Calculated properties

K2NaZn2H5C4O14 [P2_1/c, #14] | r2SCAN+rVV10 | energy above hull: 0.0 meV/atom | cohesive energy: 4.76 eV/atom | density: 2.92 g/cm³
Hf6Ni2S [C2/m, #12] | r2SCAN | nearest neighbours (Hf–S): 2.50 Å | nearest neighbours (Hf–Ni): 2.56 Å